Computed values

LaNiAgSi2 (P4/nmm), (100) surface, 6.3 Å film; r2SCAN+rVV10; electron work function 3.9 eV
MgCuAs (P3m1), (11-20) surface, 8.2 Å film; PET-OMat-S (machine-learned potential); surface formation energy 0.5 J/m2